[r²SCAN] Al2AuBaSi (I4mm, tetragonal): absorption cross section per particle volume (C_abs/V) for a small sphere immersed in water, 400 to 700 nm = 12 μm²/μm³, absorption cross section per particle volume (C_abs/V) for a small sphere immersed in water, 700 to 1350 nm = 7.3 μm²/μm³
[r²SCAN] Ru2Nb3Ta3 (Immm, orthorhombic): absorption cross section per particle volume (C_abs/V) for a small sphere immersed in water, 400 to 700 nm = 11 μm²/μm³, absorption cross section per particle volume (C_abs/V) for a small sphere immersed in water, 700 to 1350 nm = 3.6 μm²/μm³
[r²SCAN] Ru3Mn5 (Cmmm, orthorhombic): absorption cross section per particle volume (C_abs/V) for a small sphere immersed in water, 400 to 700 nm = 9.0 μm²/μm³, absorption cross section per particle volume (C_abs/V) for a small sphere immersed in water, 700 to 1350 nm = 3.5 μm²/μm³
[r²SCAN] Nb6C2N (P-3m1): absorption cross section per particle volume (C_abs/V) for a small sphere immersed in water, 400 to 700 nm = 12 μm²/μm³, absorption cross section per particle volume (C_abs/V) for a small sphere immersed in water, 700 to 1350 nm = 4.3 μm²/μm³
[r²SCAN] Zn5Rh6V (Cmmm, orthorhombic): absorption cross section per particle volume (C_abs/V) for a small sphere immersed in water, 400 to 700 nm = 12 μm²/μm³, absorption cross section per particle volume (C_abs/V) for a small sphere immersed in water, 700 to 1350 nm = 4.1 μm²/μm³
[r2SCAN+rVV10] RhAuTe4 (C2/m, monoclinic): absorption cross section per particle volume (C_abs/V) for a small sphere immersed in water, 400 to 700 nm = 14 μm²/μm³, absorption cross section per particle volume (C_abs/V) for a small sphere immersed in water, 700 to 1350 nm = 3.0 μm²/μm³
[r²SCAN] SnZn2Rh4Zr (P4/mmm, tetragonal): absorption cross section per particle volume (C_abs/V) for a small sphere immersed in water, 400 to 700 nm = 11 μm²/μm³, absorption cross section per particle volume (C_abs/V) for a small sphere immersed in water, 700 to 1350 nm = 4.6 μm²/μm³
[r²SCAN] TiMnCu4Al2 (P4/mmm): absorption cross section per particle volume (C_abs/V) for a small sphere immersed in water, 400 to 700 nm = 15 μm²/μm³, absorption cross section per particle volume (C_abs/V) for a small sphere immersed in water, 700 to 1350 nm = 6.1 μm²/μm³